Calculated properties

An In atom (with a share of the trapped electrons; neighbours O at 2.06, 2.21, 2.23, 2.31 and 2.33 Å; nearest metal In at 2.74 Å; 2.71 Å from the defect) at interstitial H (charge -1; as a hydroxyl; nearest metals Zn at 2.6 Å, In at 2.7 Å, In at 2.7 Å, Ga at 3.0 Å and Ga at 3.3 Å) in amorphous InGaZnO4 of low density (5.24 g/cm³) was studied in HSE06 on r²SCAN geometries (remark: such values missed their lab check, which had only other elements; a learned potential made the glass; metals trap two of the electrons, and in HSE06 such forms are almost never as stable as charge +1; includes a lasting rearrangement of the glass), where its quadrupole coupling C_Q of ¹¹⁵In equals 265 MHz and its field-gradient asymmetry η equals 0.15.